Simulation summary

Al2Si2O7 (space group P-31m) (compare: mixture) was studied in BEEF-vdW against the same mixture, where its ΔE vs. competing-phase mixture (BEEF-vdW) equals 28 meV atom⁻¹. PO2 (space group Cm) (compare: mixture) was studied in BEEF-vdW against the same mixture (remark: relaxed again to a c axis 7% longer than its try's), where its ΔE vs. competing-phase mixture (BEEF-vdW) equals 4 meV atom⁻¹. OsBe2 (space group Fd-3m) (compare: mixture) was studied in BEEF-vdW against the same mixture, where its ΔE vs. competing-phase mixture (BEEF-vdW) equals 15 meV atom⁻¹. Ta4BeB7 (space group P-6m2) (compare: mixture) was studied in BEEF-vdW against the same mixture, where its ΔE vs. competing-phase mixture (BEEF-vdW) equals 23 meV atom⁻¹.